First-principles data

With OFR2, we obtain for monoclinic PdCuSr$_2$ in Cm a density of states within about 0.4 eV of the Fermi energy of 0.578 states/eV per atom.

With BEEF-vdW, we obtain for a bismuth substitutional on silver in tetragonal AgCo$_2$S$_4$ in I4$_1$/amd (substitution level 1/4) a density of states within about 0.4 eV of the Fermi energy of 0.472 states/eV per atom.